First-principles data

Q: What does r2SCAN+rVV10//rev-vdW-DF2 give for the reaction Ru(acac)2(CO)2* → Ru(CH3C(O)CHC(CH2)O)(acac)(CO)2* + H* on Ru(0001) precovered with 15.7 Si per nm² (1.59 nm² cell, acac: acetylacetonate) (remark: the same calculation in rev-vdW-DF2 missed its lab check on clean surfaces' barriers; the search may have missed a lower arrangement of the layer; the barrier may be too low, as DFT didn't follow the whole path; it binds differently on the clean surface; the clean surface's cell may differ in width)?
A: The ΔETS relative to the clean surface (gas-phase reference for both) is 3.16 eV.

Q: What does r2SCAN+rVV10//rev-vdW-DF2 give for the decomposition of N2H4* to NH2NH* + H* on the (110) surface of molybdenum precovered with ethylbenzene at 1.1 molecules per square nanometer (1.75 nm² cell, PhEt: ethylbenzene) (remark: the same calculation in rev-vdW-DF2 missed its lab check on clean surfaces' barriers; the clean surface's cell may differ in width)?
A: The ΔETS relative to the clean surface (gas-phase reference for both) is 0.13 eV.